Computed values

Calculations on trigonal CaO<sub>6</sub>RhTe (P-31c) with r²SCAN yield an electron density of states mass of 3.0 m_e, an effective density of conduction states at 300 K of 1.3e+20 per cm³, a distance to the next conduction band of its spin of 0.00 eV, a distance to the conduction bottom of the other spin of 2.26 eV, a hole mass of 3.9 m_e and a hole density of states mass of 4.5 m_e.
Calculations on monoclinic As<sub>4</sub>Ba<sub>3</sub>Ga<sub>2</sub> (C2/c) with r2SCAN+rVV10 yield a calculated least direct gap of 1.20 eV.
With r²SCAN, we obtain for triclinic ordered Mg<sub>2</sub>In<sub>2.5</sub>Ga<sub>0.5</sub> (P-1) a resistivity times mean free path along worst axis of 12.4 ×10⁻¹⁶ Ω m².
Calculations on TaFeGe (Pnma) with r²SCAN yield a field gradient Vzz (Ta) of -5.70 ×10²¹ V/m², a field gradient's asymmetry (Ta) of 0.30, a quadrupole coupling size (Ta) of 437 MHz, a highest NQR line (Ta) of 92.8 MHz, a field gradient Vzz (Fe) of -1.64 ×10²¹ V/m² and a field gradient's asymmetry (Fe) of 0.56.
With r²SCAN, we obtain for tetragonal CaGeMn (P4/nmm) an energy above hull of 0.0 meV/atom, a cohesive energy of 3.68 eV/atom and a density of 4.34 g/cm³.
Calculations on monoclinic Ba<sub>4</sub>CaO<sub>12</sub>U<sub>3</sub> (C2/m) with r2SCAN+U yield an effective density of valence states at 300 K of 6.8e+20 per cm³, a distance to the next valence band of its spin of 0.00 eV and a distance to the valence top of the other spin of 2.68 eV.
With r²SCAN, we obtain for tetragonal CuNbSi<sub>2</sub> (P4/nmm) an electrons per atom (filled shells, Nb 4d) of 4.7, a band centre from the Fermi level (filled shells, Nb 4d) of -3.01 eV, an electrons per atom (filled shells, Cu 3d) of 9.7, a band centre from the Fermi level (filled shells, Cu 3d) of -4.15 eV, an electrons per atom (filled shells, Si 3p) of 2.8 and a band centre from the Fermi level (filled shells, Si 3p) of -4.28 eV.
With r2SCAN+rVV10, we obtain for triclinic CH<sub>2</sub>N<sub>4</sub> (P1) a mean Bader basin volume (C) of 8.1 Å³, a mean Bader basin volume (H) of 3.5 Å³ and a mean Bader basin volume (N) of 13.7 Å³.
With r2SCAN+rVV10, we obtain for orthorhombic La<sub>2</sub>S<sub>2</sub>Te (Immm) a calculated band gap of 2.28 eV.
Calculations on rhombohedral GaLaPo<sub>2</sub> (R-3m) with r²SCAN yield a r2SCAN gap without the coupling of 0.66 eV.
With r2SCAN+rVV10, we obtain for orthorhombic I<sub>5</sub>PtTl<sub>2</sub> (Fmmm) a nearest neighbours (Pt–I) of 2.67 Å and a nearest neighbours (Tl–I) of 3.16 Å.
Calculations on Zr2Ta3Rh (P63/mmc) with r²SCAN yield a formation energy of -0.30 eV per atom.
With HSE06, we obtain for triclinic BaF<sub>6</sub>Y (P-1) a calculated band gap of 2.70 eV.
Calculations on CaTi2Ir3 (P4/mmm) with r²SCAN yield a wavelength (dip in reflectance) of 470 nm and a reflectance (dip in reflectance) of 47 %.
Calculations on rhombohedral Br<sub>6</sub>Na<sub>2</sub>PuRb (R3) with HSE06 yield a calculated least direct gap of 3.56 eV.
With HSE06, we obtain for rhombohedral Cl<sub>2</sub>CsTl (R-3m) a calculated band gap of 4.43 eV.